Relaxed structures from a DFT study of As on Si's site at the perfect screw dislocation in Si (Fd-3m)

They can include metastable forms and reference structures, such as a clean host or a free molecule. Learned potentials proposed many of the starting structures, and made any amorphous part.

The defect in the dipole's cell (AsSi575, charge -1), relaxed in r2SCAN:
576
Lattice="20.3435 -18.8596 1.9249 19.8426 18.8596 -1.9245 0 0 15.3992" pbc="T T T"
Si 28.887 9.822 -0.943
Si 13.284 8.966 -0.694
Si 26.654 9.076 -0.725
Si 13.277 6.611 -0.627
Si 15.505 9.768 -0.558
Si 24.412 13.01 -0.573
Si 17.763 5.874 -0.462
Si 24.438 5.927 -0.524
Si 19.973 9.038 -0.494
Si 22.195 9.844 -0.533
Si 15.507 12.124 -0.532
Si 22.189 12.203 -0.486
Si 17.724 12.931 -0.453
Si 19.981 6.682 -0.449
Si 17.79 3.521 -0.319
Si 17.705 15.286 -0.325
Si 19.915 16.102 -0.299
Si 19.85 18.453 -0.051
Si 15.734 0.364 -0.027
Si 39.061 0.38 0.001
Si 13.568 -0.451 0.05
Si 5.592 0.444 0.082
Si 28.804 0.534 0.299
Si 24.649 -3.504 0.392
Si 13.502 -2.81 0.362
Si 5.481 2.788 0.36
Si 34.584 3.491 0.358
Si 26.872 -2.696 0.531
Si 11.316 -3.698 0.648
As 32.339 2.593 0.573
Si 7.713 3.51 0.609
Si 11.304 -6.017 0.725
Si 7.707 5.885 0.703
Si 29.146 -6.668 0.832
Si 30.011 6.69 0.876
Si 30.014 9.044 0.938
Si 9.923 6.654 1.049
Si 9.925 9.018 0.967
Si 9.052 -6.681 1.05
Si 31.361 -5.898 1.174
Si 27.762 6.01 1.187
Si 12.16 9.763 1.186
Si 25.545 9.851 1.247
Si 31.357 -3.521 1.263
Si 27.734 3.691 1.266
Si 14.408 5.845 1.344
Si 25.545 12.215 1.303
Si 6.763 -2.661 1.378
Si 12.201 2.68 1.351
Si 16.632 6.642 1.437
Si 23.323 6.707 1.411
Si 16.627 8.998 1.384
Si 23.318 9.064 1.376
Si 18.847 9.804 1.429
Si 14.384 12.911 1.377
Si 4.545 -3.486 1.498
Si 33.592 -2.808 1.497
Si 25.554 2.798 1.542
Si 14.423 3.487 1.492
Si 21.104 5.902 1.484
Si 18.841 12.159 1.468
Si 21.058 12.966 1.461
Si 10.283 -0.547 1.605
Si 18.914 2.734 1.639
Si 21.124 3.546 1.619
Si 21.031 15.32 1.599
Si 33.479 -0.467 1.78
Si 25.506 0.438 1.842
Si 23.341 -0.382 1.918
Si 2.195 0.416 1.904
Si 12.403 0.356 1.884
Si 18.989 0.384 1.904
Si 35.698 0.358 1.891
Si 16.782 -0.431 1.955
Si 6.672 -0.337 2.029
Si 19.153 -16.128 2.179
Si 21.363 -15.308 2.201
Si 21.28 -3.54 2.208
Si 16.831 -2.784 2.187
Si 21.342 -12.952 2.335
Si 19.087 -6.702 2.34
Si 21.306 -5.895 2.349
Si 14.618 -3.587 2.293
Si 23.492 -2.725 2.252
Si 35.645 2.699 2.264
Si 4.356 3.576 2.286
Si 16.875 -12.223 2.381
Si 23.561 -12.148 2.409
Si 16.869 -9.862 2.431
Si 23.563 -9.79 2.44
Si 19.093 -9.059 2.383
Si 14.63 -5.941 2.425
Si 14.643 -13.016 2.472
Si 25.792 -6.627 2.511
Si 10.153 -2.769 2.516
Si 12.409 -9.084 2.632
Si 25.784 -8.983 2.576
Si 12.414 -6.736 2.637
Si 28.045 -3.49 2.576
Si 28.029 -5.86 2.697
Si 8.811 2.869 2.655
Si 31.061 3.601 2.687
Si 28.808 0.58 2.821
Si 31.128 5.931 2.761
Si 8.707 0.563 2.931
Si 28.887 9.84 2.918
Si 7.933 -5.863 3.041
Si 11.057 5.851 3.042
Si 32.509 -6.745 3.098
Si 28.856 2.89 3.132
Si 7.944 -3.494 3.157
Si 30.255 -2.764 3.212
Si 11.059 3.484 3.184
Si 13.282 6.636 3.228
Si 26.659 6.722 3.17
Si 13.277 8.998 3.161
Si 26.659 9.078 3.154
Si 24.437 5.934 3.335
Si 15.505 9.778 3.291
Si 22.192 9.837 3.314
Si 15.5 12.134 3.315
Si 24.41 13 3.266
Si 34.717 -3.592 3.422
Si 17.757 5.865 3.385
Si 19.977 6.674 3.397
Si 19.971 9.03 3.352
Si 22.189 12.194 3.36
Si 17.718 12.939 3.398
Si 36.929 -2.786 3.537
Si 3.396 -2.718 3.48
Si 15.563 2.698 3.475
Si 17.779 3.509 3.526
Si 24.445 3.58 3.467
Si 17.696 15.295 3.527
Si 22.239 2.767 3.568
Si 19.908 16.106 3.556
Si 26.773 -0.332 3.717
Si 3.24 -0.378 3.819
Si 36.873 -0.431 3.769
Si 15.606 0.356 3.83
Si 22.294 0.416 3.832
Si 32.5 0.37 3.816
Si 39.08 0.383 3.826
Si 19.829 18.456 3.823
Si 13.38 -0.458 3.932
Si 20.104 -0.403 3.858
Si 5.404 0.438 3.9
Si 22.489 -16.094 4.101
Si 18.022 -15.346 4.134
Si 17.952 -3.569 4.127
Si 20.164 -2.755 4.104
Si 30.388 -0.542 4.128
Si 24.64 -3.485 4.239
Si 13.489 -2.801 4.212
Si 5.468 2.796 4.211
Si 34.509 3.493 4.243
Si 18 -12.989 4.285
Si 24.683 -12.93 4.336
Si 20.221 -12.181 4.27
Si 20.217 -9.823 4.31
Si 15.754 -6.723 4.338
Si 22.438 -6.658 4.298
Si 17.973 -5.923 4.259
Si 15.754 -9.078 4.372
Si 22.441 -9.018 4.35
Si 24.661 -5.849 4.392
Si 26.86 -2.662 4.356
Si 32.288 2.685 4.404
Si 13.53 -12.227 4.454
Si 26.907 -12.149 4.506
Si 13.534 -9.876 4.513
Si 26.91 -9.794 4.517
Si 11.257 -3.522 4.463
Si 7.654 3.685 4.495
Si 11.263 -5.896 4.562
Si 7.667 6.004 4.568
Si 29.148 -6.683 4.686
Si 30.005 6.697 4.741
Si 29.139 -9.042 4.762
Si 9.928 9.027 4.818
Si 30.008 9.05 4.798
Si 9.046 -6.66 4.912
Si 9.919 6.668 4.894
Si 31.401 -6.017 5.008
Si 31.417 -3.696 5.078
Si 27.795 5.897 5.054
Si 12.158 9.778 5.062
Si 25.528 9.875 5.096
Si 6.773 -2.694 5.199
Si 12.212 2.65 5.228
Si 27.773 3.522 5.166
Si 14.407 5.832 5.191
Si 16.63 8.992 5.228
Si 23.311 9.067 5.228
Si 25.53 12.228 5.158
Si 14.386 12.91 5.235
Si 4.552 -3.503 5.336
Si 14.432 3.47 5.346
Si 21.096 5.905 5.333
Si 16.632 6.635 5.285
Si 23.313 6.71 5.263
Si 18.851 9.801 5.276
Si 18.846 12.159 5.311
Si 21.066 12.969 5.307
Si 33.603 -2.809 5.351
Si 25.553 2.792 5.403
Si 21.043 15.325 5.442
Si 8.689 0.533 5.453
Si 18.904 2.735 5.486
Si 21.114 3.55 5.468
Si 6.57 -0.371 5.733
Si 33.662 -0.449 5.657
Si 18.969 0.384 5.731
Si 25.687 0.446 5.663
Si 16.779 -0.434 5.759
Si 23.464 -0.374 5.761
Si 2.193 0.414 5.802
Si 35.827 0.362 5.752
Si 12.3 0.325 5.878
Si 19.157 -16.127 6.022
Si 21.369 -15.315 6.046
Si 16.825 -2.784 6.028
Si 14.614 -3.591 6.138
Si 21.29 -3.531 6.062
Si 23.506 -2.717 6.112
Si 35.665 2.701 6.099
Si 4.352 3.574 6.141
Si 21.348 -12.959 6.182
Si 16.878 -12.21 6.233
Si 19.096 -9.05 6.236
Si 19.092 -6.694 6.193
Si 21.312 -5.887 6.201
Si 14.656 -13.011 6.334
Si 23.567 -12.155 6.258
Si 16.874 -9.853 6.282
Si 23.563 -9.798 6.289
Si 14.63 -5.945 6.267
Si 25.79 -9.015 6.419
Si 12.405 -6.724 6.441
Si 25.787 -6.652 6.354
Si 28.012 -3.499 6.398
Si 8.819 2.756 6.362
Si 31.115 3.488 6.448
Si 12.402 -9.079 6.457
Si 28.011 -5.866 6.539
Si 10.162 -2.879 6.51
Si 31.131 5.857 6.583
Si 30.366 -0.573 6.65
Si 10.265 -0.573 6.784
Si 28.882 9.835 6.771
Si 7.917 -5.857 6.903
Si 30.262 -2.881 6.921
Si 11.04 5.846 6.884
Si 32.504 -6.727 6.995
Si 7.914 -3.494 7.037
Si 11.027 3.478 7.006
Si 26.648 6.733 6.976
Si 13.284 8.965 7.004
Si 26.651 9.081 6.979
Si 28.908 2.762 7.089
Si 13.277 6.61 7.071
Si 15.507 9.762 7.136
Si 24.412 13.01 7.128
Si 17.763 5.874 7.238
Si 24.434 5.93 7.179
Si 19.973 9.037 7.205
Si 22.194 9.844 7.168
Si 15.51 12.116 7.158
Si 22.189 12.202 7.213
Si 17.725 12.928 7.244
Si 34.714 -3.596 7.277
Si 3.417 -2.72 7.321
Si 15.579 2.706 7.335
Si 24.434 3.575 7.319
Si 19.982 6.681 7.252
Si 36.923 -2.787 7.397
Si 22.228 2.766 7.413
Si 17.79 3.52 7.382
Si 17.707 15.283 7.37
Si 19.917 16.1 7.398
Si 32.405 0.324 7.538
Si 22.288 0.413 7.637
Si 19.854 18.451 7.645
Si 3.371 -0.376 7.676
Si 20.082 -0.404 7.686
Si 26.667 -0.37 7.708
Si 36.871 -0.437 7.668
Si 15.735 0.364 7.673
Si 39.06 0.383 7.701
Si 13.569 -0.45 7.751
Si 5.595 0.442 7.78
Si 20.154 -2.754 7.95
Si 22.483 -16.092 7.96
Si 18.033 -15.339 7.982
Si 17.942 -3.565 7.974
Si 28.788 0.534 7.985
Si 18.008 -12.985 8.13
Si 20.226 -12.18 8.115
Si 22.437 -6.664 8.148
Si 17.965 -5.921 8.108
Si 24.645 -3.505 8.091
Si 13.503 -2.809 8.063
Si 5.482 2.786 8.058
Si 34.518 3.47 8.084
Si 24.685 -12.93 8.195
Si 20.22 -9.824 8.158
Si 15.748 -9.08 8.222
Si 22.441 -9.02 8.198
Si 15.745 -6.723 8.189
Si 24.66 -5.864 8.239
Si 26.866 -2.696 8.231
Si 32.301 2.642 8.224
Si 13.519 -12.225 8.3
Si 7.713 3.51 8.307
Si 26.901 -12.13 8.404
Si 13.52 -9.862 8.358
Si 26.907 -9.779 8.394
Si 11.304 -6.014 8.428
Si 11.317 -3.696 8.35
Si 7.707 5.884 8.402
Si 29.145 -6.67 8.531
Si 29.142 -9.034 8.613
Si 30.016 6.67 8.574
Si 30.019 9.03 8.638
Si 9.922 6.652 8.748
Si 9.924 9.016 8.666
Si 9.05 -6.671 8.76
Si 31.361 -5.902 8.874
Si 27.763 6.006 8.884
Si 12.16 9.76 8.885
Si 31.358 -3.528 8.965
Si 27.751 3.686 8.961
Si 14.408 5.845 9.044
Si 25.544 9.852 8.95
Si 25.544 12.216 9.006
Si 6.764 -2.662 9.081
Si 12.201 2.68 9.05
Si 16.632 6.642 9.136
Si 23.323 6.708 9.114
Si 16.627 8.997 9.082
Si 23.317 9.065 9.078
Si 18.847 9.803 9.128
Si 14.391 12.888 9.069
Si 4.545 -3.486 9.199
Si 33.594 -2.815 9.205
Si 25.566 2.796 9.24
Si 14.422 3.487 9.192
Si 21.104 5.902 9.186
Si 18.84 12.158 9.166
Si 21.057 12.966 9.16
Si 10.283 -0.546 9.306
Si 18.912 2.734 9.343
Si 21.123 3.546 9.325
Si 21.03 15.319 9.297
Si 33.48 -0.473 9.482
Si 25.502 0.436 9.543
Si 23.338 -0.382 9.619
Si 2.198 0.416 9.602
Si 12.403 0.357 9.585
Si 18.989 0.384 9.606
Si 35.7 0.355 9.595
Si 16.782 -0.432 9.656
Si 6.673 -0.338 9.729
Si 19.151 -16.125 9.877
Si 21.362 -15.307 9.899
Si 21.279 -3.541 9.908
Si 16.831 -2.784 9.887
Si 21.343 -12.952 10.034
Si 19.087 -6.701 10.04
Si 21.306 -5.895 10.049
Si 14.619 -3.588 9.993
Si 23.49 -2.725 9.952
Si 35.651 2.699 9.956
Si 4.356 3.575 9.984
Si 16.876 -12.221 10.079
Si 23.561 -12.148 10.109
Si 16.872 -9.862 10.129
Si 23.563 -9.79 10.14
Si 19.094 -9.057 10.083
Si 14.63 -5.942 10.125
Si 14.653 -13.027 10.172
Si 25.791 -6.628 10.21
Si 10.152 -2.768 10.218
Si 12.411 -9.088 10.332
Si 25.783 -8.984 10.275
Si 12.415 -6.74 10.337
Si 28.042 -3.494 10.274
Si 31.159 3.475 10.294
Si 28.028 -5.863 10.396
Si 8.809 2.869 10.355
Si 31.151 5.841 10.427
Si 28.807 0.563 10.506
Si 8.706 0.563 10.632
Si 28.895 9.824 10.619
Si 7.932 -5.859 10.748
Si 11.056 5.85 10.742
Si 32.51 -6.75 10.796
Si 28.908 2.868 10.802
Si 7.944 -3.492 10.862
Si 30.253 -2.774 10.912
Si 11.058 3.484 10.884
Si 13.282 6.635 10.928
Si 26.665 6.716 10.871
Si 13.277 8.997 10.861
Si 26.662 9.073 10.854
Si 24.441 5.931 11.037
Si 15.506 9.774 10.991
Si 22.19 9.838 11.015
Si 15.502 12.127 11.015
Si 24.408 13 10.967
Si 34.731 -3.626 11.108
Si 17.756 5.867 11.086
Si 19.976 6.676 11.098
Si 19.97 9.032 11.053
Si 22.186 12.195 11.06
Si 17.72 12.935 11.097
Si 36.933 -2.795 11.233
Si 3.395 -2.718 11.18
Si 15.56 2.698 11.175
Si 17.776 3.511 11.228
Si 24.462 3.576 11.168
Si 17.697 15.291 11.227
Si 22.25 2.766 11.27
Si 19.907 16.104 11.254
Si 26.773 -0.34 11.413
Si 3.24 -0.378 11.519
Si 36.884 -0.441 11.463
Si 32.517 0.336 11.529
Si 15.605 0.356 11.53
Si 22.295 0.415 11.534
Si 39.088 0.377 11.522
Si 19.831 18.453 11.523
Si 13.38 -0.458 11.632
Si 20.104 -0.403 11.56
Si 5.404 0.439 11.599
Si 22.49 -16.094 11.798
Si 18.026 -15.349 11.838
Si 17.952 -3.57 11.827
Si 20.164 -2.755 11.804
Si 30.39 -0.552 11.82
Si 24.638 -3.488 11.937
Si 13.489 -2.803 11.912
Si 5.467 2.797 11.91
Si 34.519 3.485 11.939
Si 18.001 -12.992 11.982
Si 24.683 -12.931 12.036
Si 20.222 -12.182 11.969
Si 20.218 -9.824 12.01
Si 15.754 -6.727 12.037
Si 22.438 -6.659 11.998
Si 17.972 -5.925 11.959
Si 13.534 -12.242 12.145
Si 15.754 -9.084 12.071
Si 22.441 -9.018 12.05
Si 24.661 -5.851 12.092
Si 26.857 -2.667 12.053
Si 32.312 2.648 12.122
Si 26.906 -12.15 12.206
Si 13.535 -9.888 12.21
Si 26.909 -9.795 12.217
Si 11.257 -3.524 12.163
Si 7.653 3.686 12.195
Si 11.264 -5.899 12.261
Si 7.666 6.005 12.268
Si 29.148 -6.686 12.385
Si 30.028 6.638 12.424
Si 29.138 -9.044 12.461
Si 9.928 9.027 12.518
Si 30.022 9.008 12.487
Si 9.05 -6.67 12.612
Si 9.919 6.668 12.594
Si 31.4 -6.023 12.708
Si 31.419 -3.704 12.776
Si 27.807 5.884 12.75
Si 12.158 9.777 12.763
Si 25.53 9.873 12.795
Si 6.771 -2.69 12.9
Si 12.21 2.65 12.928
Si 27.823 3.509 12.853
Si 14.407 5.833 12.891
Si 16.627 8.996 12.932
Si 23.312 9.066 12.926
Si 25.53 12.227 12.856
Si 14.389 12.902 12.937
Si 4.551 -3.502 13.037
Si 33.624 -2.864 13.033
Si 14.43 3.47 13.046
Si 21.097 5.905 13.033
Si 16.631 6.638 12.987
Si 23.315 6.709 12.962
Si 18.849 9.803 12.977
Si 18.844 12.16 13.013
Si 21.064 12.97 13.008
Si 25.588 2.786 13.098
Si 21.041 15.326 13.143
Si 8.688 0.534 13.154
Si 18.905 2.735 13.184
Si 21.117 3.551 13.166
Si 33.705 -0.527 13.319
Si 6.568 -0.368 13.435
Si 35.842 0.348 13.442
Si 18.969 0.384 13.431
Si 25.697 0.441 13.364
Si 16.778 -0.435 13.459
Si 23.47 -0.374 13.462
Si 2.193 0.414 13.503
Si 12.299 0.325 13.578
Si 19.165 -16.133 13.719
Si 21.373 -15.316 13.744
Si 16.824 -2.785 13.727
Si 14.614 -3.594 13.838
Si 21.291 -3.531 13.762
Si 23.508 -2.717 13.811
Si 35.68 2.691 13.782
Si 4.352 3.574 13.841
Si 21.348 -12.96 13.882
Si 16.878 -12.214 13.932
Si 19.096 -9.052 13.935
Si 19.092 -6.695 13.893
Si 21.313 -5.887 13.9
Si 14.657 -13.019 14.032
Si 23.567 -12.155 13.959
Si 16.874 -9.856 13.981
Si 23.563 -9.798 13.989
Si 14.629 -5.948 13.965
Si 25.791 -9.015 14.119
Si 12.405 -6.73 14.138
Si 25.788 -6.652 14.055
Si 28.014 -3.498 14.093
Si 8.818 2.756 14.062
Si 12.404 -9.087 14.153
Si 28.013 -5.866 14.238
Si 10.161 -2.88 14.208
Si 31.127 3.473 14.162
Si 30.369 -0.568 14.339
Si 31.144 5.848 14.307
Si 10.265 -0.574 14.483
Si 7.916 -5.859 14.598
Si 30.266 -2.877 14.616
Si 11.04 5.846 14.584
Si 32.505 -6.727 14.695
Si 7.913 -3.494 14.734
Si 11.026 3.479 14.706
Si 26.653 6.727 14.672
Si 28.919 2.763 14.816
Si 34.72 -3.609 14.979
Si 3.415 -2.72 15.021
Si 15.579 2.706 15.033
Si 24.446 3.573 15.008
Si 36.924 -2.79 15.097
Si 22.235 2.766 15.106
Si 32.463 0.231 15.166
Si 22.291 0.412 15.335
Si 3.369 -0.376 15.377
Si 20.084 -0.404 15.384
Si 26.68 -0.368 15.41
Si 36.873 -0.441 15.367
Si 20.155 -2.754 15.649
Si 22.483 -16.092 15.661
Si 18.044 -15.344 15.681
Si 17.943 -3.565 15.674
Si 18.006 -12.989 15.83
Si 20.225 -12.181 15.815
Si 22.438 -6.664 15.848
Si 17.964 -5.921 15.808
Si 24.685 -12.93 15.896
Si 20.22 -9.825 15.858
Si 15.75 -9.081 15.922
Si 22.441 -9.021 15.898
Si 15.745 -6.724 15.888
Si 24.661 -5.863 15.939
Si 13.521 -12.221 15.995
Si 26.901 -12.129 16.104
Si 13.52 -9.859 16.059
Si 26.907 -9.778 16.094
Si 29.143 -9.033 16.313
